First-principles data

[r²SCAN ΔSCF on r²SCAN+rVV10 geometries] H/Ru(0001) (1 ML, fcc hollow), C atom (bonded to 3 F, and to Ru of the surface) of intact adsorbed CF3, θ = 0.99 nm⁻² (remark: not checked against measurements; at best metastable, as a reacted form is lower): work-function-corrected C 1s binding energy shift vs. C with 4 bonded H neighbours in CH4 vapour (Φ of the adsorbate-free surface added) = 3.47 eV, carbon 1s chemical shift (initial-state part, relative to carbon bonded to 4 H in CH4 vapour, after adding the work function of the surface without adsorbates) = 6.98 eV, final-state (FS) term of the C 1s CLS (ref. C bound to 4 H in CH4 gas, adsorbate-free surface WF added) = -3.51 eV
[PBEsol on r²SCAN+rVV10 geometries] unsupported 8-cation-layer Hf0.5Zr0.5O2 (011) slab cleaved from the monoclinic P21/c phase, Hf planes alternating with Zr planes, NH3 coverage: 3 per 38 Å² cell on each face (remark: not checked against measurements): surface energy σ (mean of both faces, relative to the crystal and free NH3 at 0 K) = 0.24 J m-2, energy with respect to the bulk monoclinic (P21/c) phase and isolated NH3 at 0 K = 71.1 meV per cation, adsorption energy per NH3 relative to the bare film (negative if favorable) = -1.030 eV
[PBEsol on r²SCAN+rVV10 geometries] orthorhombic (Pca2_1) Hf0.5Zr0.5O2(001) ferroelectric capacitor with Hf-terminated HfN(111) electrodes at zero bias, NaCl-type HfN strained onto a cation-ordered film of 8 cation planes, sharp-interface monodomain model, polarization relative to the cubic CaF₂-type structure (remark: the same calculation in HSE06 missed its lab check; the electrode is strained by up to 5.3%; the film became distorted at an interface): electron Schottky barrier height with polarization pointing toward the interface = 0.32 eV
[r²SCAN+rVV10] non-crystalline InGaZnO4, reaction In-O + HF → In-F + H-O of one molecule with one In-O bond, at a representative 2.26 Å In–O bond, with the attacked In coordinated by 6 O, and the leaving O by 2 Zn and 2 In at 90°, 99° and 132° to that bond (remark: this method missed its lab check on reaction energies; a learned potential made the glass; other bonds change too; the search is unsure in glasses with a metal; the molecule falls apart with no barrier): product-state energy with the free molecule plus empty glass as the zero of energy (negative = more stable) = 0.15 eV
[r2SCAN] indium zinc oxide (amorphous, 1 In per 1 Zn), Zn atom (bonded to 4 O; 3.33 Å from the defect) at an O vacancy holding two H (charge +2; as one H on metal and a hydroxyl; the missing O was bonded to 3 In and 1 Zn; nearest metals Zn at 1.8 Å, In at 2.2 Å, In at 2.3 Å, In at 2.8 Å and In at 3.0 Å) (remark: not checked against measurements; a learned potential made the glass; without the cell's charged background, about 0.2 eV higher per unit of positive charge; with the core hole its sign may differ): Zn 1s XPS binding energy shift (initial-state approximation) referenced to the mean of all Zn sites in the defect-free film = 0.26 eV, change in the atom's initial-state Zn 1s binding energy on introducing the defect = 0.05 eV
[r²SCAN+rVV10] F2 adsorbed on fluorinated rutile SnO2(110), with 4.7 terminal F and 4.7 bridging F per nm², coverage 0.78 per nm², intact: net charge of the adsorbed species by Bader partitioning = -0.01 e, E_vac(after adsorption) − E_vac(before adsorption) = -0.04 eV
[r2SCAN] zinc-blende ZnS in F-43m, S on Zn's site, charge +2, atom: S with 3 S at 1.99 to 2.45 Å, part of the defect: ground-state q_Bader(S) = 0.08 e, defect-induced change in the Bader charge on sulfur = 1.02 e
[r2SCAN] P at the symmetric Σ9 (114)[1-10] tilt GB in Cu (fcc), replacing Cu, 0.92 solute atoms per nm² (remark: a lower structure may exist): shortest P-Cu contact = 2.36 angstrom, Bader charge of the P solute = -0.55 e, expansion normal to the boundary relative to the clean boundary = 0.01 angstrom
[r²SCAN+rVV10] low-cristobalite SiO2(101) (single-silanol coverage: 4.9 nm⁻²), band of the skeletal bend at CH bonded to two C and Hf (the 2nd highest in wavenumber of 3 such; 2 modes per cell) at the reacting site after the step O-H* + Hf(MeCp)2Me(OMe) → O-Hf(MeCp)2Me* + MeOH, simulation cell of 1.6 nm² (remark: not checked against measurements; the product may have lower forms): surface-normal component of the infrared intensity per cell = 0.1 km/mol
[rev-vdW-DF2//r²SCAN+rVV10] bare GaP (110) surface, reaction Te(C2H5)2(g) → TeC2H5* + C2H5* (dissociative adsorption; TeC2H5 goes to the Ga atom and C2H5 to the P atom) at two bonded surface atoms (bare Ga and bare P), simulation cell of area 1.25 nm² (remark: r2SCAN+rVV10 missed its lab check on barriers): intrinsic activation energy (adsorbed state to transition state) = 1.74 eV, energy of the activated complex with the isolated reactants taken as zero = 0.34 eV, reverse barrier = 2.14 eV
[rev-vdW-DF2] MoO2Br2 adsorbed on Mo(110) precovered with 23.2 B per nm², 1.12 nm² cell (remark: this method missed its lab check on clean surfaces; a ligand has nearly left the adsorbed molecule; it may split as it lands): ΔE_ads relative to the clean surface (positive = weaker adsorption) = 3.47 eV
[HSE06 ΔSCF on r²SCAN+rVV10 geometries] β-Si3N4(0001) termination carrying 6.0 NH2 + 6.0 NH per nm², C atom (in a molecule with no bond to the surface; bonded to 3 H and N; one of 8 alike) of intact adsorbed Zr(NMe2)4, θ = 0.67 nm⁻² (remark: not checked against measurements): ΔEB(C 1s) referenced to the mean of 8 C atoms bonded to 3 H and N in gas-phase TDMAZ = -1.00 eV
[ωB97M-V/C-PCM//B3LYP-D4] In–N bond cleavage in In(OH)2(H2O)-NH2 (a cluster model of InN) by HBr in aqueous solution, route starting with metal binding of the new group, in 1 M pre-associated etchant with 3 extra explicit solvent waters (remark: this method missed its lab check; includes the metal's uptake of water; the metal may hold too few waters): Gibbs energy change ΔG for forming the prereaction complex from the separated reactants at 25 °C = -84.4 kJ mol⁻¹, relative Gibbs energy ΔG of the intermediate (bond uncleaved, incoming non-water group bound to the metal, 25 °C, separated reactants as zero) = -101.5 kJ mol⁻¹, G_rel of the product complex (25 °C, reference: infinitely separated reactants) = -81.8 kJ mol⁻¹
[r²SCAN on HSE06 geometries] ZB GaAs, oxygen-nitrogen pair (O_As–N_As), charge 0, spin 1/2, about Cs symmetry, nucleus: As with 4 Ga at 2.45 to 2.48 Å, 5.65 Å from the atom with the most spin (remark: this charge is never the stable one): arsenic-75 quadrupolar coupling constant CQ = 17.7 MHz, Voronoi spin population of the atom = 0.017 electrons
[HSE06] C interstitial near the interface of SiO2 on the (0001) and (000-1) faces of 4H-SiC, model 3, distance 0.6 Å into a-SiO2 from interface 2 with C-face 4H-SiC (000-1), bonding: 1 C + 1 O (q = +2), 1 C + 1 H + 1 O + 1 Si (q = -2) (remark: one site in one model; a metastable level; includes a wider rearrangement of the stack; this method missed its lab check): vertical (+1 → 0) level relative to the valence band maximum of 4H-SiC = 1.37 eV, energy gained by relaxing the defect in charge state 0 from the geometry of charge state +1 = 1.05 eV, vertical (0 → +1) level relative to the valence band maximum of 4H-SiC = -0.03 eV, energy gained by relaxing the defect in charge state +1 from the geometry of charge state 0 = 0.35 eV, mass-weighted displacement ΔQ between charge states +1 and 0 = 1.9 amu^½ Å
[r²SCAN+rVV10//rev-vdW-DF2] CH2 on PF3-precovered Ir(111) (2.9 PF3/nm²), A = 1.03 nm² (remark: the same calculation in rev-vdW-DF2 missed its lab check on clean surfaces; an adsorbed state may be short-lived): formation energy referenced to gas-phase CH4 and H2 = 0.65 eV, ΔE_ads relative to the clean surface (positive = weaker adsorption) = 0.01 eV